When AlCuIrMg3Y3 [#174] is calculated with r2SCAN, the zz component of the Y electric-field-gradient tensor in its principal axis system is 5.06 ×10²¹ V/m², the asymmetry parameter η of the Y EFG tensor is 0.46, the zz component of the Mg electric-field-gradient tensor in its principal axis system is 0.31 ×10²¹ V/m², the asymmetry parameter η of the Mg EFG tensor is 0.18, the unsigned quadrupole coupling constant (QCC) of Mg is 1.51 MHz and the highest Mg NQR frequency is 0.451 MHz.
When Ag2CaGe2 [#139] is calculated with r2SCAN, the N(EF) is 0.27 per eV per atom.
When Y6Ru5Pd [Immm] is calculated with r2SCAN, the interband part of Im ε(ω) at a photon energy of 0.5 eV is 60, the interband part of Im ε(ω) at a photon energy of 0.75 eV is 28, the interband part of Im ε(ω) at a photon energy of 1 eV is 18, the interband part of Im ε(ω) at a photon energy of 1.25 eV is 15, the interband part of Im ε(ω) at a photon energy of 1.5 eV is 15 and the interband part of Im ε(ω) at a photon energy of 2 eV is 11.
When Pt5Zn2Si [Pbam] is calculated with r2SCAN, the zz component of the Zn electric-field-gradient tensor in its principal axis system is 2.94 ×10²¹ V/m², the asymmetry parameter η of the Zn EFG tensor is 0.01, the unsigned quadrupole coupling constant (QCC) of Zn is 8.68 MHz, the highest Zn NQR frequency is 2.61 MHz, the zz component of the Si electric-field-gradient tensor in its principal axis system is 3.53 ×10²¹ V/m² and the asymmetry parameter η of the Si EFG tensor is 0.34.
When KBiMgBr6 [P312] is calculated with r2SCAN+rVV10, the me* is 1.20 m_0.
We ran r2SCAN on Sr2Ba [#63] and found that its ρλ product along the least favorable axis is 145 ×10⁻¹⁶ Ω m² and its transport spin polarization is 43 %.
When V2TlCl8 [#12] is calculated with r2SCAN+U+rVV10, the ⟨q_Bader⟩(Tl) is 0.83 e, the ⟨q_Bader⟩(V) is 1.80 e and the ⟨q_Bader⟩(Cl) is -0.55 e.
We ran r2SCAN on Sn2GaCa6 [#189] and found that its zz component of the Ga electric-field-gradient tensor in its principal axis system is 1.94 ×10²¹ V/m², its asymmetry parameter η of the Ga EFG tensor is 0.00, its unsigned quadrupole coupling constant (QCC) of Ga is 8.04 MHz, its highest Ga NQR frequency is 4.02 MHz, its zz component of the Sn electric-field-gradient tensor in its principal axis system is 13.6 ×10²¹ V/m² and its asymmetry parameter η of the Sn EFG tensor is 0.00.
We ran r2SCAN on TaRbN2 [#122] and found that its dNN(Ta–N) is 1.93 Å and its dNN(Rb–N) is 3.09 Å.
When Sr3CaFe4O12 [Amm2] is calculated with r2SCAN+U, the average Bader volume of Sr is 14.9 Å3, the average Bader volume of Ca is 11.8 Å3, the average Bader volume of Fe is 6.6 Å3 and the average Bader volume of O is 11.8 Å3.
When InCuPd2 [#59] is calculated with r2SCAN, the reflectance at 450 nm is 50 %, the reflectance at 550 nm is 57 %, the reflectance at 633 nm is 61 % and the reflectance at 650 nm is 62 %.
When VBF5 [#15] is calculated with r2SCAN+U, the me* is 2.40 m_0.